Computed values

Compound & Space group & Case & Theory & Result \\
\hline
3C-SiC & #216 & point defect Te_{C} & r2SCAN meta-GGA & number of unpaired electrons in the +2 charge state 0.0; number of unpaired electrons in the +1 charge state 1; Te local moment for q = +1 (PAW sphere) 0.01 μ_B \\
monoclinic ZrO₂ & - & point defect Mn_{Zr} & r2SCAN meta-GGA & number of unpaired electrons in the +2 charge state 1; number of unpaired electrons in the +1 charge state 2; number of unpaired electrons in the 0 charge state 3; number of unpaired electrons in the -1 charge state 4; number of unpaired electrons in the -2 charge state 5; Mn local moment for q = +2 (PAW sphere) 2.35 μ_B \\